DFT results

[DFT-r2SCAN] ScTi2W2MoC6 (No. 160): Young's modulus = 504 GPa
[DFT-r2SCAN] KNa2PO4 (No. 33): Young's modulus = 55 GPa
[r2SCAN+U] Cu13Mg3Co4Pt3Rh3O26 (No. 146): Young's modulus = 154 GPa
[DFT-r2SCAN] Ca3Mg2Al4Si4P2 (No. 12): Young's modulus = 116 GPa
[DFT-r2SCAN] Na2ZnPbSn4 (No. 9): Young's modulus = 49 GPa
[r2SCAN+rVV10] Rb3As9P2 (No. 60): Young's modulus = 14 GPa
[DFT-r2SCAN] Mo8O15N (No. 1): Young's modulus = 338 GPa
[DFT-r2SCAN] Sc4NbV3Ir8Sb8 (No. 81): Young's modulus = 181 GPa